Computed values

crystal, space group, functional, remark, E_f [eV/atom]
ZrTi2S3Se3, P3m1, LDA, doubtful: it includes the strain energy of another functional's geometry, -1.35
monoclinic H5 K2 Na3, "C2/m, No. 12", BEEF-vdW, -, -0.22
trigonal Cl6 Mn2 Sr1, "P3̄1m, No. 162", HSE06, -, -1.96
monoclinic Cd3 Cl3 P1, "Pm, No. 6", r2SCAN+SOC, -, -0.91
rhombohedral Br2 Sr2 Te1, "R3̄m, No. 166", MACE-MPA-0+D3(BJ) (machine-learned potential), -, -2.14
rhombohedral Cl2 S1 Sr2, "R3̄m, No. 166", RPA@r2SCAN, -, -2.68
orthorhombic Ni1 Pd5, "Cmmm, No. 65", HSE06, -, -0.16
tetragonal B1 Co2 Ga2 La1, "P4/mmm, No. 123", HSE06, -, -0.42
cubic Ca1 F6 Na1 Rb2, "Fm3̄m, No. 225", PBEsol, -, -2.76
tetragonal CoSn₂ (cobalt distannide), "I4/mcm, No. 140", LAK, -, 0.35
Cr3Si-type Nb₃Pt, -, vdW-DF2, doubtful: it includes the strain energy of another functional's geometry, -0.29
monoclinic Cu2 Mo1, "C2/c, No. 15", HSE06, doubtful: it includes the strain energy of another functional's geometry, 0.42
monoclinic As1 Ge4 Sb3 Sr2, "Cm, No. 8", PET-OMAD-S (machine-learned potential), -, -0.34
cubic Al1 Fe1 Ni1 Ta1, "F4̄3m, No. 216", PET-OMat-S (machine-learned potential), -, -0.38
orthorhombic Ag1 S1 Se1 Tl1, "I2₁2₁2₁, No. 24", r2SCAN+D3(BJ)-ATM+SOC, doubtful: it includes the strain energy of another functional's geometry, -0.24
rhombohedral Cs1 P1 S2, "R3̄m, No. 166", HSE06, -, -0.22